Computed values

At the r2SCAN meta-GGA level, an O atom (bonded to 1 In, 1 Ga and 1 Zn; 2.85 Å from the defect) at an O vacancy holding one H (charge -1; as H on metal; the missing O was bonded to 2 In and 2 Zn; nearest metals Zn at 2.1 Å, In at 2.2 Å, In at 2.3 Å, Zn at 2.3 Å and Ga at 3.4 Å) in low-density a-InGaZnO$_{4}$ model with ρ = 5.24 g·cm⁻³ (remark: such values missed their lab check; a learned potential made the glass; it may ionize in a larger cell; metals trap two of the electrons, and in HSE06 such forms are almost never as stable as charge +1) shows a NQCC C_Q for ¹⁷O of 5.64 MHz and a quadrupolar asymmetry parameter η$_{Q}$ of 0.13.